Simulation summary

## CaH2 in P42/nmc, no. 137, at 16 gigapascals
PBE+D3(BJ) results
H − H(P42/mnm): -255.4 meV per atom

## Cd2HgS3 in P3m1, no. 156, +2% biaxial strain parallel to (0001), zero out-of-plane strain
PBEsol0 results
calculated minimum direct band gap: 1.791 eV

## Y2ScInN4 in Cm, no. 8
r2SCAN results
remark: without LO-TO splitting
highest phonon wavenumber at q = 0 (without LO–TO splitting): 600 cm^-1

## K2MgO2 in Immm, no. 71
PBEsol results
remark: doubtful
static dielectric constant ε0: 7.6